{"compound": "InGaZnO4 with an amorphous structure", "system": "Zn atom (bonded to 4 O; 3.07 Å from the defect) at an O vacancy holding one H (charge -1; as H on metal; the missing O was bonded to 2 In, 1 Ga and 1 Zn; nearest metals Zn at 1.6 Å, Ga at 2.2 Å, In at 2.4 Å, Ga at 3.1 Å and In at 3.3 Å)", "method": "r2SCAN", "remark": "such values missed their lab check; a learned potential made the glass; metals trap two of the electrons, and in HSE06 such forms are almost never as stable as charge +1; the sign means little, as η is near 1", "⁶⁷Zn C_Q [MHz]": -20.0, "asymmetry ηQ of the quadrupole coupling tensor": 0.93}
{"compound": "amorphous In-Ga-Zn oxide (In:Ga:Zn = 2:1:1)", "system": "Zn atom (bonded to 3 O; 3.99 Å from the defect) at interstitial H (charge +1; as a hydroxyl; nearest metals Zn at 2.4 Å, Ga at 2.5 Å, In at 2.7 Å, Zn at 2.8 Å and Ga at 3.1 Å)", "method": "LAK on r2SCAN geometries", "remark": "such values missed their lab check; a learned potential made the glass", "⁶⁷Zn C_Q [MHz]": 53.7}
{"compound": "amorphous In-Zn oxide (In:Zn = 1:5)", "system": "Zn atom (with a share of the trapped electrons; neighbours O at 1.95 and 2.00 Å; nearest metal Zn at 2.42 Å; 1.94 Å from the defect) at an O vacancy holding one H (charge -1; as H on metal; the missing O was bonded to 4 Zn; nearest metals Zn at 1.8 Å, Zn at 1.9 Å, Zn at 2.2 Å, Zn at 2.8 Å and Zn at 3.4 Å)", "method": "HSE06 on r2SCAN geometries", "remark": "such values missed their lab check; a learned potential made the glass; it may ionize in a larger cell; metals trap two of the electrons, and in HSE06 such forms are almost never as stable as charge +1", "⁶⁷Zn C_Q [MHz]": 40.4, "asymmetry ηQ of the quadrupole coupling tensor": 0.40}
{"compound": "amorphous InGaZnO_x (In/Ga/Zn molar ratio 1/1/2)", "system": "Zn atom (bonded to 4 O; 3.31 Å from the defect) at an O vacancy holding one H (charge -1; as H on metal; the missing O was bonded to 1 In, 1 Ga and 2 Zn; nearest metals In at 1.7 Å, In at 2.1 Å, Zn at 2.2 Å, Ga at 2.7 Å and Zn at 3.2 Å)", "method": "HSE06 on r2SCAN geometries", "remark": "such values missed their lab check; a learned potential made the glass; metals trap two of the electrons, and in HSE06 such forms are almost never as stable as charge +1; includes a lasting rearrangement of the glass", "⁶⁷Zn C_Q [MHz]": 18.2}
{"compound": "a-Ga-Zn-O (cation ratio Ga:Zn = 1:5)", "system": "Zn atom (neighbours O at 1.89, 1.93 and 1.99 Å; H at 1.81 Å; nearest metal Zn at 3.01 Å; 1.76 Å from the defect) at an O vacancy holding one H (charge -1; as H on metal; the missing O was bonded to 4 Zn; nearest metals Zn at 1.8 Å, Zn at 1.8 Å, Zn at 2.2 Å, Zn at 2.7 Å and Zn at 3.3 Å)", "method": "HSE06 on r2SCAN geometries", "remark": "such values missed their lab check; a learned potential made the glass; metals trap two of the electrons, and in HSE06 such forms are almost never as stable as charge +1; the sign means little, as η is near 1", "⁶⁷Zn C_Q [MHz]": -19.2, "asymmetry ηQ of the quadrupole coupling tensor": 0.93}
{"compound": "a-In-Zn-O (cation ratio In:Zn = 1:3)", "system": "Zn atom (neighbours O at 1.97, 1.97, 2.00 and 2.04 Å; nearest metal Zn at 2.87 Å; 3.69 Å from the defect) at an O vacancy (charge +2; the missing O was bonded to 3 In and 1 Zn; nearest metals In at 2.0 Å, In at 2.2 Å, In at 2.6 Å, Zn at 2.8 Å and Zn at 2.9 Å)", "method": "r2SCAN", "remark": "such values missed their lab check; a learned potential made the glass; includes a lasting rearrangement of the glass", "⁶⁷Zn C_Q [MHz]": 22.2, "asymmetry ηQ of the quadrupole coupling tensor": 0.82}
{"compound": "amorphous In-Zn oxide (In:Zn = 1:1)", "system": "Zn atom (bonded to 4 O; 3.02 Å from the defect) at an O vacancy (charge 0; the missing O was bonded to 1 In and 3 Zn; nearest metals Zn at 1.4 Å, Zn at 1.8 Å, Zn at 1.9 Å, In at 2.3 Å and Zn at 3.0 Å)", "method": "HSE06 on r2SCAN geometries", "remark": "such values missed their lab check; a learned potential made the glass", "⁶⁷Zn C_Q [MHz]": 23.1}
{"compound": "amorphous InGaZnO_x (In/Ga/Zn molar ratio 1/3/2)", "system": "Zn atom (bonded to 4 O; 3.82 Å from the defect) at interstitial H (charge -1; as a hydroxyl; nearest metals Ga at 2.4 Å, Ga at 2.5 Å, Zn at 2.6 Å, Zn at 2.7 Å and In at 2.8 Å)", "method": "r2SCAN", "remark": "such values missed their lab check; a learned potential made the glass; metals trap two of the electrons, and in HSE06 such forms are almost never as stable as charge +1", "⁶⁷Zn C_Q [MHz]": 26.8, "asymmetry ηQ of the quadrupole coupling tensor": 0.14}
{"compound": "amorphous InGaZnO_x (In/Ga/Zn molar ratio 1/1/4)", "system": "Zn atom (bonded to 4 O; 3.43 Å from the defect) at an O vacancy holding one H (charge +1; as H on metal; the missing O was bonded to 1 Ga and 2 Zn; nearest metals Ga at 1.7 Å, Zn at 1.9 Å, Zn at 2.9 Å, Ga at 3.4 Å and Zn at 3.4 Å)", "method": "r2SCAN", "remark": "such values missed their lab check; a learned potential made the glass; the sign means little, as η is near 1", "⁶⁷Zn C_Q [MHz]": 23.0, "asymmetry ηQ of the quadrupole coupling tensor": 0.93}
{"compound": "amorphous InGaZnO_x (In/Ga/Zn molar ratio 3/1/2)", "system": "Zn atom (bonded to 4 O; 1.97 Å from the defect) at an O vacancy (charge +2; the missing O was bonded to 1 In, 1 Ga and 2 Zn; nearest metals Zn at 2.0 Å, Zn at 2.3 Å, In at 2.6 Å, Ga at 2.6 Å and In at 3.3 Å)", "method": "LAK on r2SCAN geometries", "remark": "such values missed their lab check; a learned potential made the glass", "⁶⁷Zn C_Q [MHz]": 15.2}